compound	system	method	remark	result
polar o-phase (Pca21) Hf0.5Zr0.5O2 (001) film with 6 layers of metal ions and vacuum on both sides	polar axis c, Hf and Zr in alternate planes, with 2 × (F⁻ added on the positive face and O replaced by F on the negative face) per 26 Å² cell, faces named by its polarization as cut	PBEsol on r2SCAN+rVV10 geometries	not checked against measurements; the film left that phase as it relaxed, and what it became depends on the search	slab excess energy over the bulk crystal and isolated HF and H2O at 0 K, divided by the combined area of both faces -0.188 J m⁻²; relative energy ΔE with the bulk m-phase (P21/c) and isolated HF and H2O at 0 K as reference states 3.9 meV per cation; vacuum level step across the film (positive-polarization side minus negative-polarization side) 0.01 eV
polar o-phase (Pca21) HfO2 (001) film with 6 layers of metal ions and vacuum on both sides	polar c axis, -1.5% in-plane biaxial strain, unpassivated, face labels refer to the polarization before relaxation	r2SCAN on r2SCAN+rVV10 geometries	not checked against measurements; the film left that phase as it relaxed, and what it became depends on the search	surface excess energy per unit area, averaged over both sides and referenced to the equally strained crystal 1.533 J m⁻²; E_rel (ref. bulk m-phase, P21/c, at zero strain) 498.6 meV per cation; vacuum level step across the film (positive-polarization side minus negative-polarization side) 0.00 eV
T-phase (P42/nmc) ZrO2 (100) film with 4 layers of metal ions and vacuum on both sides	Miller indices referred to a 3.6 × 3.6 × 5.2 Å cell, clean surface	one-shot HSE06 on r2SCAN+rVV10 orbitals and geometries	not checked against measurements; the film left that phase as it relaxed, and what it became depends on the search	surface excess energy per unit area relative to the parent crystal, averaged over both sides 1.075 J m⁻²; ΔE_tot w.r.t. the bulk P21/c phase 724.4 meV per cation